Simulation summary

* wurtzite GaP in P63mc, -0.75% biaxial strain in the (10-10) plane: PET-OMat-S (machine-learned potential) energy difference ΔE with respect to the unstrained lattice 1.210 meV atom⁻¹, average in-plane stress (tensile positive) -1.253 GPa